First-principles data

- aqueous cleavage of the Si-C bond of SiF3-CH=CH2 (a cluster model of a low-k film, as made or after a plasma) by F⁻, 3 further explicit waters, etchant at 1 mol/L, associative path: LC-ωPBE-D3(BJ)/SMD//B3LYP-D4 (remark: this method missed its lab check) largest free energy barrier at 25 °C measured from the reactants or any preceding minimum 111.7 kJ mol⁻¹, log10 of the per-bond transition state theory rate in s⁻¹ at 25 °C in 1 M etchant -6.8
- indium substituting for hafnium near the interface of amorphous HfO₂ on amorphous In₃GaZn₂O₈, 0.0 Å into the amorphous In3GaZn2O8 from interface 1, at a site bonded to 6 O: TASK (remark: one site in one model; the glass itself may hold the carrier; involves a charge at which the stack's own anions bond to each other; the same calculation in HSE06 missed its lab check) (+1/-1) charge transition level above the a-In₃GaZn₂O₈ VBM 0.11 eV
- (101̄0) face of AlN, otherwise bare, reaction AlCl3(g) + NH2* → NH(AlCl2)* + HCl(g) (exchange with a surface group; the two bonds swap partners) at a surface Al atom, a neighbouring N bears H, 1.23 nm² cell: r2SCAN+rVV10 (remark: not checked against measurements) adsorption energy E_ads of the reactant (negative = exothermic) -3.31 eV, net energy change from isolated reactants to isolated products -1.74 eV
- B atom inserted into amorphous Ru₇₀Ta₃₀, relaxed from the largest voids, mean over sites: RPBE on r2SCAN geometries (remark: not checked against measurements; a learned potential made the glass) solution energy referenced to bulk B -0.94 eV, saddle-point solution energy of the lowest-barrier hop vs. bulk B 0.07 eV
- (0001) face of beta-Si₃N₄ carrying 6.0 NH₂ and 6.0 NH groups per square nanometer, etch step (*N)2(*NH)Ti(NH2) + HCl(g) → (*N)2(*NH)TiCl + NH3(g) (HCl replacing NH2; Ti in place of the reacting Si atom), 1.50 nm² cell: HSE06-D3(BJ)//r2SCAN+rVV10 with a CCSD(T) cluster correction (remark: not checked against measurements) energy of reaction from infinitely separated reactants to surface-bound products prior to desorption -1.44 eV
- adsorbed CH₃O on chd-precovered (1.9 nm⁻²) Ru(0001), 1.59 nm² cell, chd: 1,3-cyclohexadiene: RPBE//rev-vdW-DF2 (remark: the same calculation in rev-vdW-DF2 missed its lab check on clean surfaces; the clean surface's cell may differ in width) ΔΔE_ads vs. clean surface (positive = weaker binding) 0.25 eV
- bare, unpassivated (101̄0) GaN, surface Ga atom (bonded to 3 N, and to O of the adsorbate; 0.1 Å above the adsorbate-free surface's top heavy atom) beside reacted RuO4 (split into O3Ru (on Ga and N) and O (on Ga)), coverage 1.01 per nm²: r2SCAN ΔSCF on r2SCAN+rVV10 geometries (remark: its lab check passed, but had no case like this; other products may be lower; less sure, as electrons probably drifted into a level that the hole pulls down) Ga 2p3/2 CLS relative to the substrate component 0.80 eV, final-state (screening) contribution to the Ga 2p3/2 binding energy shift from the substrate line 0.04 eV
- adsorbed N atom on RhAl(110) with mixed Al–Rh termination, 1.3 N atoms/nm², most stable site: rev-vdW-DF2 maximum displacement of the host atoms 0.26 Å, lattice distortion energy of the host 0.31 eV
- diamond cubic elemental silicon (Fd3̄m, #227), nearest-neighbor Au_Si–Se_Si pair, charge +2, spin 1/2, about Cs symmetry, nucleus: Si with 4 Si at 2.35 to 2.36 Å, 3.76 Å from the atom with the most spin, mean of 2 alike: HSE06 (remark: the isotropic part lacks core polarization) Fermi-contact hyperfine coupling a for silicon-29 -16.3 MHz, anisotropic ²⁹Si hyperfine constant b (A∥ = a + 2b) -4.83 MHz
- an O vacancy with 2 N in place of 2 O beside it near the interface of orthorhombic HfO2(100) on amorphous SiO2, 0.3 Å into the orthorhombic HfO2 from interface 1: HSE06 (remark: one site in one model; this method missed its lab check) isotropic 14N hyperfine splitting constant of the atom bearing the most spin density, in the +3 charge state 41.6 MHz
- a-In₂O₃, In atom (bonded to 5 O; to 6 O without the defect; 2.62 Å from the defect) at an O vacancy holding one H (charge +1; as H on metal; the missing O was bonded to 4 In; nearest metals In at 2.0 Å, In at 2.4 Å, In at 2.5 Å, In at 2.6 Å and In at 3.4 Å): r2SCAN (remark: not checked against measurements; a learned potential made the glass; without the cell's charged background, about 0.2 eV higher per unit of positive charge; with the core hole its sign may differ) In 1s binding energy shift without final-state effects, relative to the In average in the defect-free film 0.21 eV, In 1s binding energy shift without final-state effects, relative to the same atom in the absence of the defect 0.26 eV
- a-InGaZnO₄, O atom (bonded to 3 Ga; 2.63 Å from the defect) at an O vacancy holding one H (charge -1; as H on metal; the missing O was bonded to 1 In, 2 Ga and 1 Zn; nearest metals Zn at 1.9 Å, Ga at 1.9 Å, In at 2.5 Å, Ga at 2.9 Å and Ga at 3.1 Å): HSE06 on r2SCAN geometries (remark: such values missed their lab check; a learned potential made the glass; it may ionize in a larger cell; metals trap two of the electrons, and in HSE06 such forms are almost never as stable as charge +1; includes a lasting rearrangement of the glass) ¹⁷O QCC (C_Q) 5.72 MHz
- amorphous Ga-Zn oxide (Ga:Zn = 1:1), O atom (bonded to 1 Ga and 2 Zn; to 2 Ga and 2 Zn without the defect; 3.22 Å from the defect) at an O vacancy holding two H (charge +2; as one H on metal and a hydroxyl; the missing O was bonded to 1 Ga and 2 Zn; nearest metals Ga at 1.7 Å, Zn at 2.1 Å, Zn at 2.1 Å, Zn at 2.9 Å and Zn at 3.8 Å): r2SCAN (remark: not checked against measurements; a learned potential made the glass; without the cell's charged background, about 0.2 eV higher per unit of positive charge; with the core hole its sign may differ) O 1s binding energy shift without final-state effects, relative to the O average in the defect-free film 0.16 eV, O 1s binding energy shift without final-state effects, relative to the same atom in the absence of the defect 0.29 eV
- bare Mo(110), gain peak (mostly the C-O stretch of O bonded to C and two Mo; the 2nd highest in wavenumber of 3 such) in the infrared difference spectrum (after less before, reacting groups only, field normal to the surface, 20 cm-1 line width) of the step Ru(dmbd)(CO)3 → Ru(dmbd)(CO)2* + CO* (dmbd = 2,3-dimethylbutadiene), 1.1 nm² cell: r2SCAN+rVV10 (remark: not checked against measurements; the product may have lower forms) IR intensity gain per cell, expressed as a single line of equal peak height 4.3 km/mol
- amorphous InZnO_x (In/Zn = 1/3), Zn atom (bonded to 4 O; 3.97 Å from the defect) at interstitial H (charge +1; as a hydroxyl; nearest metals Zn at 2.4 Å, Zn at 2.5 Å, Zn at 2.7 Å, In at 2.8 Å and Zn at 3.0 Å): r2SCAN (remark: such values missed their lab check; a learned potential made the glass) QCC C_Q for Zn-67 -21.3 MHz, quadrupole asymmetry parameter η 0.79
- alpha-aluminium oxide (R3̄c, #167), nearest-neighbor Ga_Al–Cuᵢ pair, charge +2, spin 1/2, about C1 symmetry, nucleus: O with 4 Al at 1.89 to 2.07 Å and 1 Cu at 2.04 Å, 2.04 Å from the atom with the most spin: HSE06 ¹⁷O isotropic hyperfine coupling constant -4.16 MHz, ¹⁷O anisotropic HFCC A_aniso (A∥ = A_iso + 2A_aniso) -3.81 MHz, nuclear quadrupole coupling constant of ¹⁷O 2.20 MHz, η 0.42, atomic spin population (Voronoi partitioning) 0.013 electrons, s contribution to the site's PAW-sphere spin magnetisation 0.001 electrons
- α-cristobalite SiO2(101) with 4.9 single silanols per nm², band of the torsion of OH bonded to Si (one mode per cell) at the reacting site after the step O-HfI3* + H → O-HfI2* + HI (earlier: HfI4 binds at O-H and loses I as HI), 1.6 nm² cell: PBEsol (remark: not checked against measurements; the product may have lower forms) out-of-plane IR intensity per cell 2.1 km/mol
- splitting of HfH(NH)F* into HfHF* + NH* on the mixed hafnium/nitrogen-terminated HfN(100) surface: harmonic transition-state theory on RPBE//rev-vdW-DF2 log10 k_f(200 °C) in s⁻¹ -14.7, log10 k_f(300 °C) in s⁻¹ -9.9, log10 k_f(400 °C) in s⁻¹ -6.5, log10 of the reverse rate constant in s⁻¹ at 300 °C, per site at unit coverages 6.5
- gas-phase abstraction SiH(N(CH3)2)3 + O → Si(N(CH3)2)3 + OH: ωB97X-D3(BJ) O-H distance (new bond, second product) 0.98 Å, BO_Mayer(O–H) of the new bond in product 2 0.99, Hirshfeld (stockholder) charge on the second product's O atom -0.17 e
- MgO (magnesia) (Fm3̄m, #225), interstitial Sn (Snᵢ) diffusion, path: the lowest for long-range travel, charge +2: HSE06 (remark: not checked against measurements) diffusion energy barrier 1.76 eV, migration volume ΔV_m = ∂E_m/∂P 5.0 Å3, strain derivative of the migration barrier for biaxial strain in the (001) plane (tensile positive), minimum over orientations -264 meV/%, strain derivative of the migration barrier for biaxial strain in the (001) plane (tensile positive), maximum over orientations 26 meV/%, lower limit over orientations of the slope of hopping barrier versus tensile strain, uniaxial loading along [110] -192 meV/%, highest change in migration barrier per unit tensile strain over all orientations, uniaxial stress along [110] 12 meV/%
- amorphous oxide with a metal composition of In:Ga:Zn = 2:3:1, O atom (neighbours Ga at 1.80 Å (which has 4 O), Ga at 1.85 Å (4 O), In at 2.28 Å (5 O); 3.38 Å from the defect) at an O vacancy (charge +2; the missing O was bonded to 1 In and 2 Ga; nearest metals Ga at 2.4 Å, In at 2.5 Å, Ga at 3.4 Å, In at 3.4 Å and Ga at 3.4 Å), 1 eV broadening, energy scale calibrated to ZnO's measured peak: LAK with a full core hole on r2SCAN geometries (remark: not checked against measurements; a learned potential made the glass; includes a lasting rearrangement of the glass) O K-edge XANES peak height (absolute cross section, peak 1 of 2) 0.78 Mb, σ_peak (O K-edge, 2nd of 2 peaks) 1.05 Mb
- zinc-blende GaP (F-43m), Hf on Ga's site, net spin 0 μB at charge +1 and 1 μB at charge 0: r2SCAN (remark: such energies were too low in their lab check) E_em for electron capture at q = +1 (vertical, if radiative) 0.50 eV, vertical excitation energy from the defect level to the CBM, initial charge state 0 0.66 eV, photon energy of vertical emission on hole capture at charge 0, if radiative 1.19 eV, vertical excitation energy from the VBM to the defect level, initial charge state +1 1.35 eV
- bare wurtzite ZnO(10-10), ordered monolayer of the thiol C11H24S (R-SH → RS* + H*, R = undecyl, H* on a surface anion), 4.47 molecules per nm², 3 per cell: rev-vdW-DF2 (remark: not checked against measurements) SAM formation energy per molecule vs the unfunctionalized surface and gas-phase precursor (negative if exothermic) -2.58 eV, area-normalized reaction energy with respect to the uncoated substrate and the vapor (negative values favorable) -11.5 eV/nm²
- amorphous oxide with a metal composition of In:Ga:Zn = 4:1:1, In atom (neighbours O at 2.09, 2.13, 2.14 and 2.19 Å; H at 1.95 Å; nearest metal In at 3.15 Å; 1.95 Å from the defect) at an O vacancy holding two H (charge +2; as one H on metal and a hydroxyl; the missing O was bonded to 3 In and 1 Zn; nearest metals In at 2.1 Å, In at 2.3 Å, Zn at 2.3 Å, In at 2.6 Å and Ga at 3.3 Å): HSE06 ΔSCF on r2SCAN geometries (remark: not checked against measurements; a learned potential made the glass; without the cell's charged background, about 0.2 eV higher per unit of positive charge) ΔBE(In 3d) relative to the In mean in the defect-free film 0.40 eV
- amorphous In-Ga oxide (In:Ga = 1:2), Ga atom (neighbours O at 1.85, 1.89 and 1.94 Å; H at 1.56 Å; nearest metal In at 3.02 Å; 1.56 Å from the defect) at an O vacancy holding one H (charge +1; as H on metal; the missing O was bonded to 3 Ga; nearest metals Ga at 1.6 Å, Ga at 2.8 Å, Ga at 2.9 Å, In at 3.1 Å and Ga at 3.5 Å): HSE06 ΔSCF on r2SCAN geometries (remark: not checked against measurements; a learned potential made the glass; without the cell's charged background, about 0.2 eV higher per unit of positive charge) ΔBE(Ga 2p) relative to the Ga mean in the defect-free film -0.10 eV
- Ge4Se3S (P-1), Sn on S's site, an ordered alloy: r2SCAN+rVV10 nearest-neighbour Sn–Ge distance, charge state +4 2.71 Å, Sn off-site displacement, q = +4 1.74 Å, nearest-neighbour Sn–Ge distance, charge state +2 2.67 Å, Sn off-site displacement, q = +2 0.64 Å, nearest-neighbour Sn–Ge distance, charge state 0 2.68 Å, Sn off-site displacement, q = 0 0.15 Å
- Ge vacancy defect near the (001) Ge/HfO₂ interface, 7.5 Å into the Ge from interface 1, the upper (001) face of Ge against HfO2, at a site bonded to 4 Ge: HSE06 (remark: one site in one model) total spin moment in charge state -4 0.00 μ_B, d(Ge–Ge), shortest across the vacancy in the -4 charge state 3.00 Å
- bare, unpassivated (110) In₀.₅Ga₀.₅As, F atom (bonded to 2 In of the surface) of reacted ClF3 (split into Cl (on As and In), F (on Ga), F (on In) and F (on Ga and In)), coverage 0.69 per nm²: r2SCAN ΔSCF on r2SCAN+rVV10 geometries (remark: its lab check passed, but had no case like this; the alloy is an ordered stand-in; other products may be lower) binding energy E_b of the fluorine 1s level with respect to the vacuum level of the surface without adsorbates (calibrated to one measured line) 689.00 eV
- Cu (copper) (Fm3̄m, #225), Ag randomly substituted for Cu, 25.0 per 100 lattice sites: PBEsol crystallographic density D_x 9.75 g/cc, volume change relative to the perfect crystal with the same number of lattice sites (uncertainty at least 0.5 percentage points) 12.8 %
- Ru₂Al₃ (I4/mmm, #139), Ta diffusion via vacancies, starting from Ta on Ru's site and a vacancy of Ru, whose lowest pair has Ta moved to Al's site, rich limits set by the pure elements or spontaneous vacancies, ignoring other compounds: optB86b-vdW on r2SCAN geometries (remark: the same calculation in r2SCAN missed its lab check; an upper bound; diffusion in real samples may be far faster) activation energy for diffusion including vacancy formation in the ruthenium-rich limit 5.35 eV, activation energy for diffusion including vacancy formation in the aluminum-rich limit 3.68 eV
- HfC (hafnium monocarbide) (Fm3̄m, #225), cleavage fracture on (110) planes: r2SCAN (remark: this method missed its lab check; leaves out plastic flow and lattice trapping) minimum Griffith mode-I fracture toughness over crack-front directions 1.67 MPa m^0.5, maximum Griffith mode-I fracture toughness over crack-front directions 1.69 MPa m^0.5
- Y-doped tetragonal (P42/nmc) Hf₀.₂₅Zr₀.₇₅O₂ with Y on 6.25% of cation sites and compensating vacancies on 1.56% of O sites, stress-free, one quasi-random Zr23Hf7Y2O63 cell: r2SCAN+rVV10 (remark: not checked against measurements) Hill-averaged bulk modulus 196 GPa, Hill shear modulus, G_H 74 GPa